First-principles data

When the reaction O-H* + SiMe(NMe2)3 → O-SiMe(NMe2)2* + HNMe2 (first ligand exchange) on a-SiO2 surface with an areal OH density of 4.1 × 10¹⁴ cm⁻² (1.45 nm² cell) is calculated with rev-vdW-DF2//r2SCAN+rVV10 (remark: not checked against measurements; one patch of a glass that a learned potential made), the reactant adsorption energy (negative if bound) is -1.29 eV, the energy of the separated products relative to the separated reactants is -1.41 eV, the net energy change for adsorption plus surface reaction, starting from separated reactants and excluding product desorption is -1.85 eV and the gaseous product desorption energy is 0.44 eV. We ran HISS on the Si-Si + N complex at a regular bond near the Si4O5N2/Si(001) interface (0.1 Å into the amorphous Si4O5N2 from interface 2) (remark: one site in one model; a lower state of another sort isn't counted; the defect moves or rebonds away from this site; not checked against measurements) and found that its Eb vs. free N atom (EF = EV of Si, positive if bound) is 6.08 eV and its BE relative to gas-phase atomic N (EC − EF = 0 in Si, positive = favorable binding) is 6.14 eV. When an O atom (bonded to 3 Ga; 2.62 Å from the defect) at an O vacancy holding two H (charge 0; as two H on metals; the missing O was bonded to 3 Ga; nearest metals Ga at 1.7 Å, Ga at 2.1 Å, Ga at 2.9 Å, Ga at 3.2 Å and Ga at 3.5 Å) in amorphous Ga2O3 is calculated with LAK on r2SCAN geometries (remark: such values missed their lab check; a learned potential made the glass), the ¹⁷O quadrupole coupling C_Q (eQV_zz/h) is 4.98 MHz. We ran r2SCAN+rVV10 on one H2 molecule on free-standing graphene with a four-atom hole (one C and its three neighbours) (in its physisorption well) and found that its COM–sheet midplane separation is 2.54 Å, its in-plane separation between the molecular center of mass (COM) and the center of the defect is 0.04 Å, its acute angle of the molecular axis to the layer normal is 86 degrees, its Bader net charge Q_mol on the molecule is 0.00 e, its shortest interatomic distance between the molecule's hydrogen and the sheet's carbon is 3.12 Å and its H–H bond length of the molecule is 0.742 Å. We ran LAK with a full core hole on r2SCAN geometries on an O atom (neighbours Ga at 1.80 Å (which has 4 O), In at 2.14 Å (6 O), In at 2.14 Å (6 O)) in amorphous InGaZnO_x (In/Ga/Zn molar ratio 2/3/1) (defect-free, quenched sample 6, 1 eV broadening, energy scale calibrated to ZnO's measured peak) (remark: such values missed their lab check; a learned potential made the glass) and found that its O K-edge absorption threshold (taken at a cross-section of 0.25 Mb) is 532.26 eV, its centroid energy of the O K-edge absorption spectrum between 528 and 548 eV is 538.24 eV, its O K-edge NEXAFS peak position (1st of 2) is 534.3 eV and its position of the 2nd of 2 oxygen K-edge absorption peaks is 537.1 eV. When the reaction Si-O + H2O → Si-OH + H-O of one molecule with one Si-O bond in a-TiSi2O6 (at one 1.61 Å bond picked as typical, with the attacked Si bonded to 4 O, and the leaving O to 2 Si at an angle of 155° to the bond) is calculated with rev-vdW-DF2 on r2SCAN+rVV10 geometries (remark: the same calculation in r2SCAN+rVV10 missed its lab check on reaction energies; a learned potential made the glass; other bonds change too; the search is unsure in glasses with a metal), the ΔrE relative to the infinitely separated molecule and glass, negative if exoergic is -0.13 eV. When a Ga atom (bonded to 4 O at 1.83 to 1.92 Å) (the higher in coupling of 2 such) in a-In-Ga-O (cation ratio In:Ga = 1:1) (defect-free, quenched sample 7) is calculated with LAK on r2SCAN geometries (remark: such values missed their lab check; a learned potential made the glass; the sign means little, as η is near 1), the NQCC C_Q for Ga-71 is 17.0 MHz. We ran ωB97M-V/C-PCM//B3LYP-D4 on aqueous Y-O scission with H2O2 as the etching species (no O-O cleavage, Y(OH)2(H2O)-OY(OH)2(H2O) cluster for Y2O3) (3 further explicit waters, etchant at 1 mol/L, a path on which the metal first binds the new group) (remark: this method missed its lab check; includes the metal's uptake of water; the metal may hold too few waters; forms with a further bridge, which can be much lower, were left out) and found that its Gibbs free energy of the reactant complex relative to the separated reactants at 25 °C is -112.9 kJ mol⁻¹, its relative Gibbs energy of TS1 (Y-O formation, 25 °C, separated reactants taken as zero) is -97.0 kJ mol⁻¹, its G_rel of the intermediate after coordination of a new non-water ligand to the metal and before bond cleavage (25 °C, reference: separated reactants) is -152.3 kJ mol⁻¹, its G(TS2) − G(separated reactants) for the Y–O bond-breaking step at 25 °C is -91.4 kJ mol⁻¹ and its Gibbs free energy change from the separated reactants to the product complex at 25 °C is -116.0 kJ mol⁻¹. When an O atom (bonded to 3 Al at 1.73 to 1.86 Å; 2.4 Å from the defect's centre; 3.4 Å into the amorphous Al2O3 from the interface at the N face (000-1) of GaN) at interstitial H (charge -1; 5.2 Å into the amorphous Al2O3 from the interface at the Ga face (0001) of GaN) in a stack of Al2O3-on-GaN heterostructure with (0001) substrate orientation is calculated with HSE06 ΔSCF (remark: atoms' shifts narrowly missed their lab check; one small model of the interface; the glass has partly ordered; atoms move off their sites), the defect-induced shift in the O 1s binding energy of the same atom is -0.97 eV. When intact Zr–O bond near the amorphous ZrO2/amorphous Al2O3 interface (1.3 Å into the amorphous ZrO2 from interface 1, total charge 0, reaction: Zr-O + H2 → Zr-H + H-O) is calculated with RPBE (remark: one path at one site in one model; not checked against measurements), the ETS − EIS is 0.39 eV, the energy of the transition state relative to the final state is 0.70 eV and the ΔE_rxn is -0.31 eV. We ran harmonic transition-state theory on rev-vdW-DF2 on the reaction Ir(C2H4)2(Cp)* → Ir(cyclo[CCHCHCHCH])(C2H4)2* + H* on Ir(111) precovered with 5.6 CO per nm² (1.61 nm² cell) (remark: this method missed its lab check on clean surfaces' barriers; may be too fast, as any rise to the separated fragments isn't counted) and found that its log10 k_fwd (s⁻¹) at 200 °C is 10.2, its log10 k_fwd (s⁻¹) at 300 °C is 10.7 and its log10 k_fwd (s⁻¹) at 400 °C is 11.1. We ran LAK on r2SCAN geometries on an O atom (bonded to 3 In and 1 Ga at 1.88 to 2.35 Å) in amorphous InGaZnO_x (In/Ga/Zn molar ratio 3/2/1) (defect-free, quenched sample 6) (remark: such values missed their lab check; a learned potential made the glass) and found that its ¹⁷O quadrupole coupling C_Q (eQV_zz/h) is 2.62 MHz. When AlN (P63mc) with Sn on 2.78% of the Al sites (1.3×10²¹ cm⁻³) (periodic array of neutral dopants, at the undoped r2SCAN lattice, no spin-orbit coupling) is calculated with LAK on r2SCAN geometries (remark: not checked against measurements), the calculated band center of the majority-spin Sn s states within the gap relative to E_VBM is 3.79 eV, the calculated lower edge of the majority-spin Sn s in-gap level relative to the valence band maximum is 3.62 eV, the calculated maximum energy of the majority-spin Sn s-derived gap states above the VBM is 3.86 eV, the occupation of the majority-spin Sn s level in the band gap is 100 % and the Sn projection of the majority-spin Sn s-like in-gap band is 32 %. We ran r2SCAN with half a core hole on an O atom (neighbours Ga at 1.91 Å (which has 5 O), Ga at 1.92 Å (5 O), Zn at 2.02 Å (5 O); 2.94 Å from the defect) at an O vacancy (charge 0; the missing O was bonded to 2 Ga and 2 Zn; nearest metals Ga at 1.5 Å, Ga at 1.7 Å, Zn at 2.5 Å, Zn at 2.6 Å and Ga at 3.3 Å) in amorphous Ga-Zn oxide (Ga:Zn = 5:1) (1 eV broadening, energy scale calibrated to ZnO's measured peak) (remark: such values missed their lab check; a learned potential made the glass) and found that its O K-edge absorption threshold (taken at a cross-section of 0.25 Mb) is 531.68 eV, its centroid energy of the O K-edge absorption spectrum between 528 and 548 eV is 539.21 eV, its O K-edge NEXAFS peak position (1st of 3) is 535.2 eV, its position of the 2nd of 3 oxygen K-edge absorption peaks is 539.4 eV and its photon energy at the 3rd of 3 O K-edge absorption maxima is 542.0 eV. We ran ωB97M-V with measured sublimation enthalpies and rev-vdW-DF2's formation energy of the solid on the reaction Co(iPr-amd)2(g) + 2 SiH4(g) → CoSi2(s) + 2 CH3CH(CH3)NCCH2(g) + 2 CH3CN(g) + C2H4(g) + 7 H2(g) (iPr-amd: N,N'-diisopropylacetamidinate) (remark: this method missed its lab check) and found that its reaction enthalpy ΔH at T = 298 K is 4.26 eV. We ran r2SCAN+rVV10 on gallium-doped Hf0.5Zr0.5O2 in the polar Pca2_1 phase, Ga on 12.5% of cation sites with compensating V_O on 3.12% of O sites (clamped to the polar phase's (111) plane at 0% biaxial strain, in its own lowest orientation, one quasi-random Hf14Zr14Ga4O62 cell) and found that its Bader charge of Ga (average) is 2.00 e, its Bader charge of Hf (average) is 2.72 e, its Bader charge of Zr (average) is 2.68 e and its Bader charge of O (average) is -1.35 e. When a B vacancy (V_B) in h-BN (space group P6_3/mmc, no. 194) (net spin 1 μB at charge 0 and 2 μB at charge -1) is calculated with HISS (remark: may be a broken-symmetry spin state; such values missed their lab check), the structural relaxation energy of the q = 0 state from the atomic positions of the q = -1 state is 0.50 eV, the Huang–Rhys factor in charge state 0, starting from the geometry of charge state -1 is 6.1, the energy of the effective phonon mode at charge 0, 1D configuration coordinate for the 0/-1 transition is 71 meV, the structural relaxation energy of the q = -1 state from the atomic positions of the q = 0 state is 0.50 eV, the Huang–Rhys factor in charge state -1, starting from the geometry of charge state 0 is 6.1 and the energy of the effective phonon mode at charge -1, 1D configuration coordinate for the 0/-1 transition is 70 meV. When gaseous Al(allyl)2 (name: bis(allyl)aluminium) is calculated with G0W0@ωB97X-D3(BJ)//ωB97X-D3(BJ) (remark: not checked against measurements), the BE of occupied level 7 (levels counted from the highest, degeneracies grouped) is 12.9 eV, the BE of occupied level 8 (levels counted from the highest, degeneracies grouped) is 13.2 eV, the BE of occupied level 9 (levels counted from the highest, degeneracies grouped) is 13.5 eV, the BE of occupied level 10 (levels counted from the highest, degeneracies grouped) is 13.8 eV, the BE of occupied level 11 (levels counted from the highest, degeneracies grouped) is 14.1 eV and the BE of occupied level 12 (levels counted from the highest, degeneracies grouped) is 14.4 eV. When the band of the bend of GeH bonded to three Ge (one mode per cell) at the reacting site after the step SiH2Cl2(g) → SiHCl2* + H* (at the two atoms of one dimer (bare Ge and bare Ge)) on (2×1) reconstruction of clean Ge(001) (2.6 nm² cell) is calculated with r2SCAN+rVV10 (remark: the product may have lower forms), the band position (harmonic approximation) is 548 cm^-1 and the harmonic frequency with H replaced by D is 392 cm^-1. When Al(CH3)2Cl* → Al(CH3)Cl* + CH3* on the (110) face of IrAl, Al/Ir-terminated, with 2.9 CH2CHCH2 nm⁻² preadsorbed (1.02 nm² cell) is calculated with RPBE//rev-vdW-DF2 (remark: no saddle, and the path may rise further), the Ea along the proposed path (from the adsorbed reactant) is 0.33 eV and the maximum energy along the proposed reaction path, relative to the gas-phase reactant is 0.19 eV. We ran transition-state theory on RPBE with r2SCAN+rVV10's prefactor on one Rh adatom at the A step of Ag(111), the step with a square microfacet (remark: the same calculation in r2SCAN+rVV10 missed its lab check on barriers; the adatom is metastable, as it's lower once it enters or rearranges the surface) and found that its hopping rate per path for step descent at 25 °C is 3.0 s⁻¹, its hopping rate per path for step descent at 100 °C is 710 s⁻¹, its hopping rate per path for step descent at 250 °C is 360000 s⁻¹ and its hopping rate per path for step descent at 400 °C is 1.1e+07 s⁻¹. When gaseous BMe3(thf) (name: trimethyl(tetrahydrofuran)boron) is calculated with G0W0@ωB97X-D3(BJ)//ωB97X-D3(BJ) (remark: not checked against measurements), the BE of occupied level 17 (levels counted from the highest, degeneracies grouped) is 20.5 eV, the BE of occupied level 18 (levels counted from the highest, degeneracies grouped) is 21.1 eV, the BE of occupied level 19 (levels counted from the highest, degeneracies grouped) is 22.3 eV, the BE of occupied level 20 (levels counted from the highest, degeneracies grouped) is 24.5 eV, the BE of occupied level 21 (levels counted from the highest, degeneracies grouped) is 25.7 eV and the BE of occupied level 22 (levels counted from the highest, degeneracies grouped) is 32.8 eV. When the product complex of the gas-phase abstraction Sc(acac)3 + OH → Sc(CH3C(O)CHC(CH2)O)(acac)2 + H2O (doublet; acac: acetylacetonate) is calculated with r2SCAN-D4//ωB97X-D3(BJ) (remark: not checked against measurements), the H − H(separated reactants) at 298 K is -137.7 kJ mol⁻¹. We ran r2SCAN+rVV10 on yttrium-doped Hf0.5Zr0.5O2 in the polar Pca2_1 phase, Y on 12.5% of cation sites with compensating V_O on 3.12% of O sites ((001) film at 0% biaxial strain, one quasi-random Hf14Zr14Y4O62 cell, uniform polarization reversal through the tetragonal structure) (remark: not checked against measurements; the reversed state isn't stable) and found that its Eb to reach the tetragonal phase is 23.3 meV per formula unit.